Simulation summary

According to WC, Rh8Al5Ga3 [P1] (P1 order with 50% unlike pairs) (remark: doubtful: it includes the strain energy of another functional's geometry) has an energy relative to the P1 order with 58% unlike pairs of -0.486 meV/atom.
According to rVV10, NpSi2 [C2/c] (+3% biaxial strain in the (010) plane) has a density of states within about 0.4 eV of the Fermi level of 1.477 states/eV per atom and a largest spin moment on one atom of 3.371 μB.
According to SCAN+rVV10, In4BP5 [I-4m2] (remark: doubtful) has a mean electron mass of 0.17 m_e.
According to PBEsol, Sc3AuIn2 [P4/mmm] has a volume of 20.8 Å³/atom.
According to r2SCAN, GeSnTe2 [P4/mmm] has a volume of 29.5 Å³/atom.
At the r2SCAN level, Mo4Au3O12 [Im-3] (+1% biaxial strain in the (001) plane) shows a volume of 12.1 Å³/atom.
According to PBEsol, BiSbSi2O7 [C2] has a computed band gap of 2.09 eV.
At the rVV10 level, Ta2W3Ti2 [R-3m] shows an energy of formation of 0.01 eV/atom.
According to PET-OMat-S (machine-learned potential), PtPd2Al [P4/mmm] (on the lattice of PtPd2In) has an elastic constant C44 of 55.47 GPa, a Poisson's ratio (Hill average) of 0.346, a longitudinal speed of sound in a polycrystal of 3.805 km/s, a transverse speed of sound in a polycrystal of 1.847 km/s and an elastic Debye temperature of 242.8 K.
According to TASK, NpS [Fm-3m] has a net moment of 2.23 μB/atom.
According to rMS-RPBEl, RhIn2 [Fm-3m] has a density of states within about 0.2 eV of the Fermi level of 0.512 states/eV per atom and a mean Fermi velocity of 8.542 10⁵ m/s.
At the r²SCAN+D3(BJ) level, TiMoZrS3Se3 [R3] shows a density of 4.904 g/cm³, a mean distance to the nearest neighbour of 2.487 Å, a lattice constant a of 6.111 Å, a lattice constant c of 17.84 Å and a mean distance from the Mo site to its 6 nearest neighbours of 2.521 Å.
At the WC level, Hf2TaW6 [C2/m] shows a density of states within about 0.2 eV of the Fermi level of 0.743 states/eV per atom.
At the PET-OMat-S+D3(BJ) (machine-learned potential) level, gray antimony (Sb) (+4.5% shear strain between [11-20] and [0001]) shows an energy relative to the unstrained cell of 5.981 meV/atom and a shear stress of 1.387 GPa.
At the LDA level, In2AsP [P4/mmm] (+0.75% shear strain between [001] and [110]) (remark: doubtful) shows a mean Fermi velocity of 6.674 10⁵ m/s.
At the PET-OMat-S (machine-learned potential) level, PdIn2F5 [P4/mmm] shows a volume of 20.0 Å³/atom.
At the revTPSS level, LaScOTe2 [P4/nmm] shows an energy of formation of -2.12 eV/atom.
According to LDA (VWN), Ni3Pd2Al [C2/m] has a density of states within about 0.2 eV of the Fermi level of 1.108 states/eV per atom.
According to r2SCAN, Ruddlesden–Popper Sr3V2O7 [I4/mmm] (at 4.5 GPa) has a change in volume of -2.711 %.
At the BEEF-vdW level, Y2Au2ZnHg2 [P-1] (P-1 order with 75% unlike pairs) (remark: doubtful: a label or description may not fit the structure that was computed) shows a density of states within about 0.4 eV of the Fermi level of 0.526 states/eV per atom.
At the PBEsol level, Au2AgIn [I4/mmm] shows an energy of formation of -0.14 eV/atom.
At the HSE06 level, Hf4Zr4Mo3WIr4 [P-43m] (-1.5% biaxial strain in the (001) plane) shows a density of states within about 0.4 eV of the Fermi level of 0.609 states/eV per atom, an energy relative to the unstrained cell of 10.36 meV/atom and a mean in-plane stress, positive in tension of -6.529 GPa.
According to PBEsol, Li7Mg5Ni4Ag2 [Cm] has a density of states within about 0.4 eV of the Fermi level of 0.415 states/eV per atom.
According to optB86b-vdW, Au2InGa2 [P63/mmc] (+1% uniaxial strain along [0001]) has a density of states within about 0.2 eV of the Fermi level of 0.345 states/eV per atom, an energy relative to the unstrained cell of 0.641 meV/atom and a uniaxial stress, positive in tension of 1.039 GPa.
At the PBEsol+DMFT level, CaCoNiGe2 [I-4m2] shows a largest lasting moment of a d shell in the paramagnet of 0.349 μB, a largest instantaneous moment of a d shell of 1.419 μB and a mass enhancement of the quasiparticles of 1.436.
At the SevenNet-0 (machine-learned potential) level, W2Mn3Co [R-3m] (remark: without LO-TO splitting) shows a top optical phonon of 331 cm-1.
At the PET-OMat-S (machine-learned potential) level, InTi4NiSe8 [F-43m] shows a volume of 22.0 Å³/atom.
When unstrained Cr2Al (C11b, I4/mmm) is measured, a = 3.005, c = 8.649 Å. When unstrained Cr2Al (I4/mmm) is measured, the density is 5.633 g/cm³ (X-ray). According to r2SCAN, MoSi2-type Cr2Al (-2% uniaxial strain along [100]) has a lattice constant c of 8.691 Å, a density of 5.926 g/cm³, a mean distance to the nearest neighbour of 2.433 Å, a shortest distance from Cr to its first shell of neighbours of 2.344 Å, a longest distance from Cr to its first shell of neighbours of 2.344 Å and a mean transverse strain of 0.541 %.
According to r²SCAN+rVV10, Y2MnRu2 [Immm] has an energy of formation of -0.29 eV/atom.
At the PBEsol level, Ti3AuIn2 [P4/mmm] (on the lattice of Sc3AuIn2) shows an elastic constant C44 of 45.05 GPa and a largest spin moment on one atom of 0.393 μB.
According to HSE06, InAlAs2 [P3m1] (-3% biaxial strain in the (11-20) plane, other dimensions held) has a computed smallest direct gap of 1.744 eV, an energy relative to the unstrained cell of 24.58 meV/atom and a mean in-plane stress, positive in tension of -5.415 GPa.
According to HSE06+BSE, GeH3F2NOS [P-1] (at 0.5 GPa) has a binding energy of the lowest direct exciton of 2.474 eV, an energy of the lowest bright exciton of 4.738 eV and a refractive index at 589 nm with excitons of 1.699.